Calculations on the reaction O-H* + SiMe3(NC4H8) → O-SiMe3* + pyrrolidine (first ligand exchange) on α-cristobalite SiO$_{2}$(101) with single silanols (one OH per surface Si) at 4.9 per nm² (periodic surface cell, 1.63 nm²) with HSE06-D3(BJ)//r²SCAN+rVV10 (remark: not checked against measurements; the by-product is still bonded) yield a reaction energy excluding product desorption (separated reactants to adsorbed products) of -0.61 eV.
Calculations on an O atom (bonded to 2 In and 1 Ga at 1.82 to 2.18 Å) in InGaZnO$_{4}$ (amorphous, quench rate = 3 K/ps) (pristine, quenched model 7) with r2SCAN (remark: such values missed their lab check; a learned potential made the glass) yield a ¹⁷O QCC (C_Q) of 4.34 MHz and a quadrupolar asymmetry of 0.68.